Calculated properties

We ran PBEsol on C at the N position (next to 1 Al and 3 In) in Al$_{2}$InN$_{3}$ (space group #186) (substituted fraction x = 1/18) and found that its substitution energy is 3.72 eV.
When Na at the Ag position in tetragonal AgGaS$_{2}$ (substituted fraction x = 1/8) is calculated with MACE-MPA-0 (machine-learned potential), the substitution energy is -1.66 eV.
When Pb at the In position in AsBiGaIn (space group #160) (substituted fraction x = 1/7) is calculated with r2SCAN, the substitution energy is 1.07 eV.
We ran PBE on Cd at the Ga position in Al$_{3}$GaIn$_{2}$N$_{6}$ (space group #156) (substituted fraction x = 1/4) and found that its substitution energy is 3.32 eV.
When Br at the S position in Ga$_{4}$SSe$_{2}$Te (space group #156) (substituted fraction x = 1/4) is calculated with LDA (remark: doubtful: it includes the strain energy of another functional's geometry), the substitution energy is 0.76 eV.
We ran PBE+D3(BJ) on Cl substituting for S in SbSBr (space group Pnma) (1 in 8) and found that its substitution energy is 0.54 eV.
When Sc at the Sn position in HfO$_{8}$Si$_{2}$Sn (space group #119) (substituted fraction x = 1/4) is calculated with PBEsol (remark: doubtful: it includes the strain energy of another functional's geometry), the substitution energy is -3.46 eV.
We ran SevenNet-0 (machine-learned potential) on Hg at the Al position (site 4 of 5) in ordered W$_{0.5}$Mo$_{0.5}$Al$_{5}$ (space group #149) (substituted fraction x = 1/30) and found that its substitution energy is 1.08 eV.
We ran PET-OMat-S (machine-learned potential) on Pb substituting for Mo in MoCoSi (space group F-43m) (1 in 8) and found that its substitution energy is 1.25 eV.
When Cd substituting for In in AuInTe2 (space group P3m1) (1 in 9) is calculated with PBEsol, the substitution energy is -0.58 eV.
We ran MACE-MPA-0 (machine-learned potential) on P at the Se position in Au$_{2}$CNa$_{4}$Se (space group #38) (substituted fraction x = 1/4) (remark: doubtful: it relaxed to a cell whose proportions differ from the given one's by over 8%) and found that its substitution energy is 0.89 eV.
When Te at the Se position in chalcopyrite AlCuSe$_{2}$ (substituted fraction x = 1/16) is calculated with r2SCAN, the substitution energy is 0.85 eV.
When La at the Hf position in HfS$_{2}$Se$_{2}$Sn (space group #6) (substituted fraction x = 1/4) is calculated with PBE+D3(BJ), the substitution energy is -0.05 eV.
When Y substituting for La in LaIn3 (space group Pm-3m) (1 in 8) is calculated with PET-MAD-S 1.6 (machine-learned potential), the substitution energy is 0.28 eV.
We ran LDA on Sb at the As position in AsBiGa$_{2}$ (space group #160) (substituted fraction x = 1/13) and found that its substitution energy is 0.15 eV.
We ran MACE-MPA-0 (machine-learned potential) on Hf substituting for Sn in CdSnS3 (space group R32) (1 in 6) and found that its substitution energy is -3.47 eV.
We ran PET-OMAD-S (machine-learned potential) on Pb at the Ge position in GeMoSi$_{3}$W (space group #99) (substituted fraction x = 1/4) and found that its substitution energy is 2.87 eV.
When Bi at the Te position (site 1 of 2) in GaIn$_{3}$Se$_{2}$Te$_{2}$ (space group #156) (substituted fraction x = 1/8) is calculated with rev-vdW-DF2, the substitution energy is 1.21 eV.
When Sn at the Al position (6-fold site) in Al$_{2}$N$_{6}$Sc$_{3}$Y (space group #5) (substituted fraction x = 1/6) is calculated with r2SCAN, the substitution energy is 3.56 eV.
We ran PET-MAD-S 1.6 (machine-learned potential) on Zr at a substitutional site in Nb (substituted fraction x = 1/32) and found that its substitution energy is 0.19 eV.
When C at the N position (next to 3 Al and 3 Y) in AlN$_{4}$ScY$_{2}$ (space group #166) (substituted fraction x = 1/16) is calculated with BLYP (remark: doubtful: it includes the strain energy of another functional's geometry), the substitution energy is 3.56 eV.
We ran SevenNet-0 (machine-learned potential) on Mo at the W position in a sheet of Te$_{2}$W (substituted fraction x = 1/12) and found that its substitution energy is -0.54 eV.
We ran PBE on Ti substituting for Ta in LuTaO4 (space group P2/c) (1 in 4) and found that its substitution energy is 2.40 eV.
We ran PBE on Sn at the As position (next to 6 Zr) in ordered Hf$_{0.5}$Zr$_{0.5}$As (space group #187) (substituted fraction x = 1/16) and found that its substitution energy is 1.61 eV.
We ran PBEsol on Sb at the Ge position in ordered Si$_{1.5}$Ge$_{0.5}$C (space group #156) (substituted fraction x = 1/4) (remark: doubtful) and found that its substitution energy is 1.55 eV.
When Mn substituting for Ga (site 1 of 4) in InGa2N3 (space group P3m1) (1 in 12) is calculated with PBEsol, the substitution energy is 1.69 eV.
We ran r2SCAN on Ta substituting for Hf in C14 HfAl2 (space group P63/mmc) (1 in 12) and found that its substitution energy is 0.74 eV.
When Sb substituting for Ge (site 2 of 4) in Si2GeN4 (space group P1) (1 in 4) is calculated with MACE-MPA-0 (machine-learned potential), the substitution energy is 2.85 eV.
We ran SCAN on B at the Si position (site 2 of 2) in alpha-N$_{4}$Si$_{3}$ (substituted fraction x = 1/12) (remark: doubtful: it includes the strain energy of another functional's geometry) and found that its substitution energy is 3.00 eV.
When P at the Se position in a sheet of SSeSi (substituted fraction x = 1/12) is calculated with PBE (remark: doubtful: it includes the strain energy of another functional's geometry), the substitution energy is 1.61 eV.
When Bi at the Pb position in O$_{3}$PbTi (space group #6) (substituted fraction x = 1/6) is calculated with PBE, the substitution energy is 1.27 eV.
We ran PET-OMat-S (machine-learned potential) on Pb substituting for As (next to 3 Hf and 6 Ru) in Hf3Ru3As2P (space group P3) (1 in 6) and found that its substitution energy is 2.47 eV.